We ran PBEsol on Au3Cu3Sn5Bi (P3m1, No. 156) (+0.8% biaxial strain in the (0001) plane) and found that its density of states within about 0.4 eV of the Fermi level is 0.363 states/eV per atom, its energy relative to the unstrained cell is 1.182 meV/atom and its mean in-plane stress, positive in tension is 1.260 GPa.
We ran HSE06 on Mg2CaHgO4 (R3m, No. 160) (at 20 GPa) and found that its computed band gap is 2.90 eV.
When tetragonal NaBH4 (P4_2/nmc, No. 137) (started as P-421c) is calculated with GW (G0W0@PBEsol), the computed band gap is 9.06 eV.
We ran PBE on SnSiO4 (Cmmm, No. 65) (+1% uniaxial strain along [001]) and found that its volume is 10.3 Å³/atom.